DFT results

| formula | symmetry | system | functional | remark | result |
|---|---|---|---|---|---|
| CuZn2Ti2F14 | P21, #4 | - | r2SCAN+U | - | ΔE_f -3.02 eV/atom |
| MnSnTe5 | I-4, #82 | - | r2SCAN+rVV10 | - | mass density 5.75 g/cc; E_coh 2.98 eV/atom |
| Ti3V2Si3 | P63/mcm, #193 | - | GGA-PBE | - | magnetic moment 0.00 μB/atom |
| Nb5Rh3O | P63/mcm, #193 | - | r²SCAN | - | mean atomic volume 15.1 Å3/atom |
| PbPtBr6 | P42/m, #84 | - | r2SCAN+rVV10 | - | mass density 6.08 g/cc; energy relative to the most stable decomposition products -35 meV atom⁻¹; E_coh 2.89 eV/atom |
| Rb2Ag2SiTe4 | Ccce, #68 | - | HSE | - | calculated energy band gap 1.88 eV |
| Ba3HgCd5P6 | P31m, #157 | start: r²SCAN | G0W0 from r2SCAN | - | smallest vertical quasi-particle gap at the G₀W₀ level with an r²SCAN reference 1.19 eV; difference between the direct and fundamental band gaps (G0W0 from r2SCAN) 0.00 eV |
| LiInH4 | I-4, #82 | - | r²SCAN | - | mean atomic volume 17.4 Å3/atom |
| SrHgSn | P3m1, #156 | - | r²SCAN | - | ΔE_f -0.61 eV/atom |
| CaFe2AsP | P4/mmm | - | r²SCAN | - | mean atomic volume 17.4 Å3/atom |
| NaCrH4 | P21, #4 | - | r²SCAN | - | current spin polarization along the optimal direction 0.0 %; max. AM spin splitting 0.00 eV; mean altermagnetic spin-splitting energy ⟨ΔE⟩ 0.000 eV; energy of the lowest non-altermagnetic order relative to the lowest altermagnetic order -211.5 meV per magnetic atom |
| CsBi2CuS4 | Cmc21, #36 | - | GGA-PBE | - | ΔE_f -0.56 eV/atom |
| Li2Mg4GeAs2 | Imm2, #44 | - | HSE | - | calculated minimum vertical gap between the valence and conduction bands 1.18 eV |
| BaTbCuS3 | Cmcm, #63 | - | r2SCAN+rVV10 | - | ΔE_f -2.01 eV/atom |
| Pr2BeMnO6 | R-3 | - | r²SCAN | 4f moments left out | magnetic moment 0.00 μB/atom |
| copper hydroxyfluoride (Cu(OH)F) | P212121, #19 | - | a test of r2SCAN+rVV10's magnetic order (no splitting calculated) | - | HSE06 mean altermagnetic band splitting 0.000 eV |